Relaxed structures from a DFT study of Ga on As's site at the As core of the Lomer edge dislocation in GaAs (F-43m)

They can include metastable forms and reference structures, such as a clean host or a free molecule. Learned potentials proposed many of the starting structures, and made any amorphous part.

The defect in the dipole's cell (As279Ga281, charge -2), relaxed in r2SCAN:
560
Lattice="19.9079 -20.1493 -2.0116 19.9108 20.1493 1.9971 0 0 16.0337" pbc="T T T"
Ga 19.958 -18.001 -0.008
As 22.05 -16.563 -0.009
As 18.084 -16.504 -0.008
Ga 24.441 -12.279 -0.01
Ga 20.448 -12.245 -0.008
Ga 16.547 -12.145 -0.007
Ga 12.631 -11.986 -0.006
As 26.511 -10.882 -0.011
As 18.532 -10.756 -0.008
As 22.458 -10.81 -0.01
As 10.615 -10.679 -0.005
As 14.637 -10.683 -0.007
Ga 8.634 -6.679 -0.004
Ga 12.595 -6.678 -0.006
Ga 16.491 -6.566 -0.007
Ga 20.355 -6.474 -0.009
Ga 24.366 -6.452 -0.011
Ga 28.527 -6.316 -0.01
Ga 32.522 -6.317 -0.015
As 10.614 -5.365 -0.005
As 6.732 -5.226 -0.003
As 14.498 -5.226 -0.007
As 18.341 -5.037 -0.008
As 22.293 -5.026 -0.009
As 26.327 -4.986 -0.011
As 34.721 -4.986 -0.013
Ga 30.524 -4.894 -0.012
Ga 9.398 -1.239 0
Ga 11.832 -1.239 -0.01
Ga 5.558 -0.82 -0.002
Ga 15.671 -0.82 -0.007
Ga 1.548 -0.739 -0.001
Ga 19.682 -0.739 -0.008
Ga 23.716 -0.697 -0.009
Ga 37.333 -0.696 -0.015
Ga 27.788 -0.643 -0.01
Ga 33.262 -0.643 -0.014
Ga 30.525 -3.414 1.908
As 19.563 -19.4 1.997
Ga 18.299 -15.092 1.997
Ga 22.264 -15.139 1.995
As 20.334 -13.669 1.996
As 24.349 -13.737 1.994
As 16.476 -13.522 1.997
Ga 18.532 -9.362 1.997
Ga 22.463 -9.361 1.995
Ga 26.513 -9.396 2.006
Ga 30.525 -9.378 1.994
Ga 10.615 -9.337 1.999
Ga 14.626 -9.337 1.997
As 8.606 -8.021 2
As 12.623 -8.02 1.998
As 16.576 -7.936 1.997
As 20.469 -7.901 1.995
As 24.466 -7.929 1.99
As 28.491 -7.887 1.977
Ga 10.615 -4.032 1.999
Ga 6.846 -3.865 2.002
Ga 14.385 -3.865 1.998
Ga 18.154 -3.624 1.996
Ga 22.12 -3.592 1.993
Ga 26.213 -3.513 1.977
Ga 34.836 -3.514 1.974
As 8.792 -2.514 2.003
As 12.438 -2.515 1.996
As 5.125 -2.213 2.002
As 16.104 -2.213 1.997
As 20.036 -2.144 1.996
As 24.04 -2.114 1.995
As 37.008 -2.113 1.989
As 28.191 -2.01 2.008
As 32.857 -2.009 2.005
Ga 8.188 1.913 2.002
Ga 13.043 1.913 1.997
Ga 4.061 2.102 2.003
Ga 17.171 2.102 1.996
Ga 21.183 2.148 1.996
Ga 25.114 2.208 1.993
Ga 35.938 2.21 1.988
Ga 28.796 2.662 1.989
Ga 32.259 2.666 1.988
As 10.615 3.11 2
As 6.246 3.47 2.002
As 14.986 3.469 1.998
As 19.09 3.586 1.997
As 23.057 3.643 1.996
As 26.772 3.922 1.993
As 34.282 3.925 1.991
As 30.527 4.267 1.991
Ga 8.606 7.731 2
Ga 12.627 7.731 1.999
Ga 16.7 7.869 1.997
Ga 20.694 7.903 1.996
Ga 24.595 8.002 1.994
Ga 28.51 8.163 1.993
As 10.616 9.252 2
As 14.629 9.267 1.998
As 18.683 9.338 1.997
As 22.609 9.392 1.995
As 26.503 9.465 1.994
Ga 24.65 13.583 1.994
Ga 16.776 13.697 1.998
Ga 20.785 13.675 1.996
As 18.847 15.124 1.996
As 22.799 15.111 1.996
Ga 19.955 -18.002 4.001
As 22.048 -16.564 4
As 18.083 -16.503 4.003
Ga 24.434 -12.288 4.003
Ga 20.447 -12.246 4
Ga 16.546 -12.145 4.002
Ga 12.63 -11.985 4.002
As 26.505 -10.896 4.003
As 18.532 -10.756 4.001
As 22.457 -10.811 3.998
As 10.615 -10.678 4.003
As 14.637 -10.682 4.002
Ga 8.632 -6.678 4.004
Ga 12.598 -6.678 4.002
Ga 16.499 -6.566 4.001
Ga 20.372 -6.475 3.998
Ga 24.39 -6.466 3.992
Ga 28.49 -6.387 3.981
Ga 32.559 -6.386 3.979
As 10.614 -5.366 4.003
As 6.727 -5.227 4.005
As 14.503 -5.227 4.002
As 18.354 -5.039 4
As 22.319 -5.027 3.997
As 26.363 -4.976 3.987
As 34.685 -4.976 3.984
As 30.524 -4.845 3.995
Ga 9.398 -1.239 4.009
Ga 11.832 -1.239 3.999
Ga 5.557 -0.821 4.006
Ga 15.672 -0.82 4.002
Ga 1.546 -0.74 4.007
Ga 19.684 -0.74 4.001
Ga 23.718 -0.698 3.997
Ga 37.331 -0.697 3.991
Ga 27.776 -0.622 3.984
Ga 33.272 -0.622 3.982
As 7.753 0.53 4.006
As 13.476 0.53 4.001
As 3.684 0.697 4.007
As 17.546 0.697 4
As 21.575 0.748 4
As 25.597 0.835 4.006
As 35.453 0.837 4
As 29.281 1.327 3.997
As 31.774 1.331 3.995
Ga 10.616 4.64 4.004
Ga 6.409 4.914 4.006
Ga 14.824 4.914 4.002
Ga 18.877 5.009 4.001
Ga 22.842 5.056 4
Ga 26.68 5.295 3.997
Ga 34.373 5.298 3.994
Ga 30.526 5.566 3.995
As 8.583 6.217 4.003
As 12.649 6.217 4.002
As 16.791 6.412 4.001
As 20.807 6.479 4.001
As 24.666 6.625 3.998
As 28.517 6.829 3.997
As 32.535 6.831 3.995
Ga 14.628 10.754 4.013
Ga 18.678 10.787 4.002
Ga 22.609 10.787 3.999
Ga 26.514 10.811 3.998
As 16.675 12.22 3.998
As 20.671 12.247 3.999
As 24.564 12.213 3.999
As 12.649 12.264 3.986
Ga 22.987 16.525 4
Ga 19.021 16.558 3.999
As 21.104 18.005 4
As 19.554 -19.404 6.004
Ga 18.301 -15.089 6.004
Ga 22.261 -15.143 6.005
As 20.335 -13.668 6.004
As 24.346 -13.742 6.005
As 16.476 -13.521 6.006
Ga 18.534 -9.361 6.005
Ga 22.463 -9.364 6.002
Ga 26.508 -9.397 6.001
Ga 10.615 -9.336 6.008
Ga 14.627 -9.336 6.006
As 8.605 -8.021 6.009
As 12.623 -8.02 6.007
As 16.578 -7.936 6.005
As 20.473 -7.901 6.003
As 24.469 -7.929 6
As 28.51 -7.88 5.997
Ga 10.615 -4.032 6.008
Ga 6.843 -3.865 6.01
Ga 14.387 -3.865 6.006
Ga 18.161 -3.625 6.004
Ga 22.135 -3.597 6.001
Ga 26.231 -3.529 5.993
Ga 34.819 -3.529 5.991
Ga 30.524 -3.395 5.996
As 8.791 -2.515 6.011
As 12.439 -2.516 6.004
As 5.12 -2.215 6.01
As 16.109 -2.215 6.005
As 20.047 -2.148 6.004
As 24.06 -2.118 6.001
As 36.989 -2.118 5.995
As 28.219 -2.021 5.993
As 32.829 -2.022 5.991
Ga 8.187 1.912 6.01
Ga 13.044 1.912 6.006
Ga 4.059 2.1 6.012
Ga 17.173 2.1 6.005
Ga 21.185 2.146 6.005
Ga 25.114 2.21 6.008
Ga 35.938 2.212 6.002
Ga 28.795 2.667 5.997
Ga 32.26 2.671 5.995
As 10.615 3.108 6.007
As 6.244 3.468 6.01
As 14.987 3.468 6.005
As 19.092 3.585 6.005
As 23.057 3.645 6.007
As 26.771 3.925 6.003
As 34.283 3.928 6
As 30.526 4.27 6.002
Ga 8.604 7.722 6.011
Ga 12.629 7.722 6.009
Ga 16.706 7.861 6.01
Ga 20.695 7.902 6.004
Ga 24.595 8.002 6.003
Ga 28.511 8.164 6.001
As 10.616 9.243 6.004
As 14.635 9.254 6.011
As 18.684 9.337 6.005
As 22.61 9.392 6.003
As 26.503 9.466 6.002
Ga 24.642 13.583 6.003
Ga 16.751 13.683 6
Ga 20.768 13.674 6.003
As 18.821 15.122 6.002
As 22.786 15.11 6.003
Ga 19.953 -18.004 8.008
As 22.046 -16.568 8.007
As 18.083 -16.504 8.005
Ga 24.436 -12.285 8.007
Ga 20.447 -12.246 8.009
Ga 16.546 -12.145 8.01
Ga 12.631 -11.984 8.012
As 26.511 -10.888 8.006
As 18.533 -10.756 8.01
As 22.458 -10.81 8.007
As 10.614 -10.678 8.012
As 14.637 -10.682 8.011
Ga 8.631 -6.678 8.013
Ga 12.598 -6.677 8.011
Ga 16.5 -6.566 8.01
Ga 20.373 -6.476 8.008
Ga 24.388 -6.47 8.007
Ga 28.475 -6.39 8.006
Ga 32.574 -6.39 8.004
As 10.614 -5.365 8.012
As 6.726 -5.227 8.014
As 14.504 -5.227 8.01
As 18.356 -5.039 8.009
As 22.322 -5.028 8.008
As 26.362 -4.977 8.006
As 34.687 -4.977 8.003
As 30.524 -4.864 8.005
Ga 9.398 -1.24 8.017
Ga 11.832 -1.24 8.006
Ga 5.553 -0.823 8.014
Ga 15.676 -0.822 8.009
Ga 1.539 -0.743 8.015
Ga 19.691 -0.743 8.008
Ga 23.731 -0.704 8.007
Ga 37.318 -0.703 8.002
Ga 27.818 -0.639 8.006
Ga 33.231 -0.639 8.004
As 7.751 0.528 8.014
As 13.479 0.528 8.009
As 3.679 0.695 8.015
As 17.551 0.695 8.008
As 21.584 0.745 8.007
As 25.618 0.821 8.008
As 35.433 0.822 8.002
As 29.282 1.333 8.005
As 31.773 1.337 8.004
Ga 10.616 4.635 8.013
Ga 6.407 4.911 8.015
Ga 14.825 4.91 8.01
Ga 18.879 5.007 8.01
Ga 22.84 5.059 8.009
Ga 26.682 5.297 8.006
Ga 34.371 5.3 8.004
Ga 30.526 5.569 8.005
As 8.583 6.212 8.013
As 12.649 6.211 8.011
As 16.794 6.407 8.012
As 20.806 6.48 8.009
As 24.666 6.626 8.007
As 28.517 6.832 8.006
As 32.535 6.833 8.004
Ga 10.617 10.746 8.01
Ga 14.633 10.752 8.01
Ga 18.678 10.784 8.009
Ga 22.607 10.787 8.007
Ga 26.513 10.812 8.007
As 16.672 12.22 8.008
As 20.668 12.248 8.008
As 24.563 12.213 8.007
As 12.63 12.269 8.006
Ga 22.979 16.524 8.008
Ga 19.006 16.553 8.007
As 21.093 18.001 8.007
As 19.562 -19.401 10.013
Ga 18.298 -15.093 10.012
Ga 22.261 -15.143 10.01
As 20.333 -13.67 10.012
As 24.346 -13.742 10.008
As 16.476 -13.522 10.014
Ga 18.534 -9.361 10.014
Ga 22.463 -9.364 10.012
Ga 26.508 -9.397 10.011
Ga 10.615 -9.336 10.017
Ga 14.627 -9.336 10.015
As 8.605 -8.021 10.017
As 12.624 -8.02 10.015
As 16.578 -7.936 10.014
As 20.473 -7.901 10.013
As 24.469 -7.929 10.013
As 28.51 -7.88 10.015
Ga 10.615 -4.032 10.016
Ga 6.843 -3.865 10.018
Ga 14.387 -3.865 10.014
Ga 18.161 -3.625 10.013
Ga 22.135 -3.597 10.014
Ga 26.231 -3.529 10.019
Ga 34.818 -3.529 10.016
Ga 30.524 -3.395 10.014
As 8.791 -2.515 10.02
As 12.439 -2.516 10.012
As 5.12 -2.215 10.019
As 16.109 -2.214 10.014
As 20.048 -2.148 10.013
As 24.06 -2.118 10.014
As 36.989 -2.118 10.009
As 28.219 -2.022 10.019
As 32.829 -2.022 10.016
Ga 8.186 1.91 10.018
Ga 13.045 1.91 10.013
Ga 4.058 2.099 10.019
Ga 17.174 2.099 10.012
Ga 21.187 2.144 10.011
Ga 25.114 2.21 10.008
Ga 35.937 2.211 10.001
Ga 28.795 2.667 10.014
Ga 32.26 2.67 10.013
As 10.615 3.105 10.016
As 6.243 3.466 10.018
As 14.987 3.466 10.014
As 19.094 3.582 10.012
As 23.058 3.644 10.009
As 26.772 3.924 10.009
As 34.283 3.928 10.007
As 30.527 4.269 10.008
Ga 8.603 7.719 10.017
Ga 12.63 7.719 10.015
Ga 16.704 7.864 10.014
Ga 20.694 7.902 10.013
Ga 24.595 8.002 10.011
Ga 28.51 8.164 10.011
As 10.616 9.241 10.016
As 14.629 9.261 10.015
As 18.683 9.338 10.014
As 22.609 9.393 10.012
As 26.503 9.466 10.011
Ga 24.641 13.583 10.011
Ga 16.753 13.679 10.015
Ga 20.767 13.673 10.013
As 18.819 15.121 10.013
As 22.784 15.11 10.012
Ga 19.957 -18.001 12.017
As 22.05 -16.563 12.016
As 18.083 -16.505 12.017
Ga 24.434 -12.288 12.011
Ga 20.446 -12.247 12.016
Ga 16.546 -12.146 12.018
Ga 12.63 -11.986 12.019
As 26.505 -10.896 12.01
As 18.532 -10.757 12.017
As 22.456 -10.812 12.016
As 10.615 -10.679 12.02
As 14.637 -10.683 12.018
Ga 8.632 -6.678 12.021
Ga 12.598 -6.677 12.02
Ga 16.499 -6.566 12.018
Ga 20.372 -6.475 12.018
Ga 24.391 -6.466 12.021
Ga 28.49 -6.386 12.031
Ga 32.559 -6.386 12.028
As 10.614 -5.365 12.02
As 6.727 -5.227 12.022
As 14.503 -5.227 12.018
As 18.354 -5.038 12.018
As 22.32 -5.027 12.019
As 26.364 -4.976 12.025
As 34.686 -4.976 12.023
As 30.524 -4.845 12.016
Ga 9.398 -1.24 12.025
Ga 11.832 -1.24 12.014
Ga 5.556 -0.822 12.022
Ga 15.673 -0.821 12.018
Ga 1.546 -0.74 12.023
Ga 19.684 -0.74 12.017
Ga 23.719 -0.699 12.018
Ga 37.33 -0.698 12.013
Ga 27.777 -0.622 12.027
Ga 33.273 -0.623 12.025
As 7.753 0.529 12.023
As 13.477 0.529 12.018
As 3.683 0.696 12.024
As 17.547 0.697 12.017
As 21.576 0.748 12.016
As 25.597 0.834 12.009
As 35.452 0.837 12.003
As 29.282 1.326 12.014
As 31.775 1.331 12.013
Ga 10.616 4.635 12.019
Ga 6.407 4.91 12.022
Ga 14.825 4.91 12.017
Ga 18.88 5.006 12.015
Ga 22.843 5.055 12.016
Ga 26.681 5.294 12.015
Ga 34.373 5.298 12.013
Ga 30.526 5.565 12.014
As 8.583 6.212 12.021
As 12.649 6.211 12.019
As 16.794 6.406 12.016
As 20.808 6.478 12.016
As 24.666 6.624 12.015
As 28.517 6.829 12.014
As 32.535 6.83 12.012
Ga 10.617 10.746 12.023
Ga 14.634 10.752 12.02
Ga 18.678 10.784 12.019
Ga 22.607 10.787 12.016
Ga 26.513 10.812 12.015
As 16.672 12.22 12.021
As 20.668 12.248 12.018
As 24.562 12.213 12.016
As 12.631 12.269 12.024
Ga 22.979 16.524 12.017
Ga 19.006 16.553 12.02
As 21.093 18.001 12.017
As 19.565 -19.399 14.021
Ga 18.3 -15.092 14.021
Ga 22.264 -15.139 14.02
As 20.335 -13.669 14.021
As 24.349 -13.737 14.02
As 16.476 -13.523 14.022
Ga 18.532 -9.362 14.021
Ga 22.463 -9.361 14.019
Ga 26.513 -9.396 14.007
Ga 30.524 -9.378 14.015
Ga 10.615 -9.337 14.024
Ga 14.626 -9.337 14.022
As 8.606 -8.021 14.025
As 12.623 -8.021 14.023
As 16.576 -7.936 14.022
As 20.469 -7.901 14.021
As 24.466 -7.929 14.023
As 28.492 -7.886 14.035
Ga 10.615 -4.032 14.025
Ga 6.846 -3.865 14.026
Ga 14.384 -3.864 14.022
Ga 18.154 -3.624 14.021
Ga 22.12 -3.592 14.022
Ga 26.214 -3.514 14.036
Ga 34.836 -3.514 14.033
As 8.792 -2.514 14.028
As 12.437 -2.515 14.02
As 5.125 -2.213 14.027
As 16.104 -2.213 14.022
As 20.037 -2.145 14.021
As 24.041 -2.114 14.02
As 37.008 -2.114 14.015
As 28.191 -2.009 14.004
As 32.857 -2.01 14.002
Ga 8.188 1.912 14.027
Ga 13.043 1.912 14.022
Ga 4.06 2.101 14.028
Ga 17.171 2.101 14.021
Ga 21.183 2.147 14.021
Ga 25.114 2.208 14.022
Ga 35.938 2.209 14.016
Ga 28.797 2.662 14.021
Ga 32.259 2.666 14.02
As 10.615 3.109 14.025
As 6.245 3.469 14.027
As 14.986 3.468 14.023
As 19.09 3.585 14.022
As 23.057 3.643 14.021
As 26.773 3.922 14.018
As 34.282 3.925 14.016
As 30.526 4.267 14.018
Ga 8.604 7.722 14.023
Ga 12.629 7.722 14.022
Ga 16.707 7.86 14.018
Ga 20.696 7.901 14.02
Ga 24.595 8.001 14.019
Ga 28.51 8.162 14.018
As 10.616 9.243 14.029
As 14.636 9.253 14.018
As 18.685 9.336 14.022
As 22.61 9.392 14.02
As 26.503 9.465 14.019
Ga 24.642 13.583 14.02
Ga 16.751 13.683 14.029
Ga 20.768 13.674 14.023
As 18.821 15.122 14.024
As 22.786 15.11 14.021
Ga 30.524 -3.413 14.102
As 7.754 0.53 16.032
As 13.476 0.531 16.026
As 3.685 0.698 16.033
As 17.545 0.698 16.026
As 21.573 0.749 16.025
As 25.603 0.827 16.024
As 35.447 0.829 16.019
As 29.28 1.319 16.022
As 31.775 1.323 16.021
Ga 10.616 4.64 16.029
Ga 6.409 4.915 16.031
Ga 14.823 4.914 16.027
Ga 18.876 5.01 16.026
Ga 22.841 5.056 16.025
Ga 26.681 5.294 16.023
Ga 34.373 5.297 16.02
Ga 30.526 5.566 16.022
As 8.583 6.217 16.031
As 12.649 6.217 16.029
As 16.791 6.412 16.027
As 20.806 6.479 16.026
As 24.666 6.624 16.023
As 28.516 6.829 16.022
As 32.535 6.83 16.021
Ga 14.629 10.753 16.016
Ga 18.678 10.787 16.026
Ga 22.609 10.787 16.024
Ga 26.514 10.811 16.023
As 16.675 12.22 16.031
As 20.672 12.247 16.026
As 24.564 12.213 16.024
As 12.65 12.262 16.043
Ga 22.987 16.525 16.025
Ga 19.021 16.558 16.028
As 21.104 18.005 16.025
